DFT results

Calculations on hydrogen in an interstitial position in 4H-SiC [P63mc] (polytype 4H, defect charge +1, defect conc. 1E20/cm3, excl. free-carrier scattering, directional avg.) with HSE06 (partly with r²SCAN force constants) + T-matrix and Boltzmann transport (remark: the same calculation in r2SCAN missed its lab check on dopants that give free carriers; the defect's scattering is probably a little low; rough, as an atom is too loosely held to be harmonic) yield a phonon thermal conductivity at 200 K of 401 W/m-K, a phonon thermal conductivity at 400 K of 175 W/m-K and a phonon thermal conductivity at 600 K of 116 W/m-K.